Al2TaNbN4O2 [P1] | PBE | mean electron mass 2.97 electron masses
Sc₂Ge₂Te₅ [No. 164] | rev-vdW-DF2 | mean electron mass 0.47 electron masses
InAl₅N₆ [No. 8], -1.2% equibiaxial strain in (100) | vdW-DF-cx | mean electron mass 0.33 electron masses
In₆WO₁₂ [No. 148], (0001) plane strained biaxially by +4.5%, remaining dimensions unchanged | LDA | mean electron mass 0.21 electron masses